* α-cristobalite SiO<sub>2</sub>(101) with 4.9 Q³ silanols/nm², C atom (in C7H12NZr; bonded to 3 H and N; one of 2 alike) of the adsorbed product of the step O-Zr(C5H5)(NMe2)2* → O-ZrH(C5H5)(NMe2)* + MeN=CH2 (earlier: ZrCp(NMe2)3 binds at O-H and loses NMe2 as HNMe2), coverage 0.61 per nm²: r2SCAN ΔSCF on r2SCAN+rVV10 geometries (remark: not checked against measurements; the product may have lower forms) C 1s binding energy shift with respect to C bound to 3 H and one N in gas-phase CpZr(NMe2)3 0.05 eV, initial-state part of the C 1s shift (relative to C bonded to 3 H and N in gaseous ZrCp(NMe2)3) 0.66 eV, final-state (screening) part of the C 1s shift (relative to C bonded to 3 H and N in gaseous ZrCp(NMe2)3) -0.61 eV